Task: estimate the MGGAC result for Li2ZnSi (F-43m).
Answer: calculated largest eigenvalue gap in the neighborhood of the Fermi level 0.908 eV and calculated gap between the highest occupied and lowest unoccupied levels 0.908 eV

Q: What does B1WC give for a neutral Nb vacancy (site 2 of 2) in YLuNb2O8 (P2) (24-atom cell)?
A: The calculated largest eigenvalue gap in the neighborhood of the Fermi level is 2.195 eV, the calculated gap between the highest occupied and lowest unoccupied levels is 0.743 eV, the M$_{tot}$ per cell is 5 μ_B and the maximum site-projected spin moment is 1.002 μ_B.

Q: What does HSEsol give for stannite Cu2CdSiTe4 (I-42m)?
A: The calculated largest eigenvalue gap in the neighborhood of the Fermi level is 1.322 eV and the calculated gap between the highest occupied and lowest unoccupied levels is 1.322 eV.

Q: What does PBE0 give for tetragonal ordered InAs$_{0.75}$Sb$_{0.25}$ (I$\bar{4}$2m, tetragonal)?
A: The calculated largest eigenvalue gap in the neighborhood of the Fermi level is 0.731 eV and the calculated gap between the highest occupied and lowest unoccupied levels is 0.731 eV.

Task: estimate the SCAN+rVV10 result for Sr-site Bi in tetragonal BaSr$_2$AlO$_4$F (I4/mcm, tetragonal) (substituted fraction x = 1/8).
Answer: calculated largest eigenvalue gap in the neighborhood of the Fermi level 2.334 eV and calculated gap between the highest occupied and lowest unoccupied levels 0.928 eV

Q: What does HSE06+D3 give for BPSe4 (P222)?
A: The calculated largest eigenvalue gap in the neighborhood of the Fermi level is 2.510 eV and the calculated gap between the highest occupied and lowest unoccupied levels is 2.510 eV.

Q: What does HSEsol give for O-site S (site 2 of 4) in triclinic Na$_4$GeO$_4$ (P$\bar{1}$, triclinic) (substituted fraction x = 1/16)?
A: The calculated largest eigenvalue gap in the neighborhood of the Fermi level is 4.136 eV and the calculated gap between the highest occupied and lowest unoccupied levels is 4.136 eV.

Task: estimate the r2SCAN result for C-site N (5-fold site) in monoclinic Mg$_2$C$_3$ (C2/m, monoclinic) (substituted fraction x = 1/36).
Answer: calculated largest eigenvalue gap in the neighborhood of the Fermi level 1.547 eV and calculated gap between the highest occupied and lowest unoccupied levels 0.000 eV